Calculated properties

Task: estimate the HSE06 result for an Al(Te) center in paratellurite (TeO2) (remark: the host's gap may be too narrow).
Answer: (-/3-) level relative to the valence band maximum 3.11 eV and (-/3-) level's depth below the conduction band minimum 1.10 eV